clean, 2×1-reconstructed (001) face of silicon, band of the antisymmetric deformation of SiH3 bonded to Si (2 modes per cell) at the reacting site after the step Si2H6(g) → Si2H5* + H* (at neighbouring atoms of two dimers in one row (bare Si and bare Ge)), cell area 2.4 nm² by r2SCAN+rVV10 (remark: the product may have lower forms) → mean harmonic wavenumber weighted by IR intensity 932 1/cm, harmonic wavenumber after deuteration (H → D) 671 1/cm